crystal	space group	system	theory	room-temperature resistivity [uOhm cm]
LaScPt2Zn	I-4m2	on the lattice of SrScPt2Zn	PBEsol	55.5